amorphous SiO2 with 4.1 OH/nm², band of the rock of CH3 bonded to C (mixed with the rock of CH2 bonded to C and O; the 3rd highest in wavenumber of 3 such; one mode per cell) at the reacting site after the step O-H* + SiMe3(OEt) → O-SiMe2(OEt)* + CH4, computational cell 1.5 nm² in area; r2SCAN+rVV10 (remark: not checked against measurements; one small patch, and a learned potential made the glass; the product may have lower forms); infrared intensity (per cell, field normal to the surface) 0.9 km/mol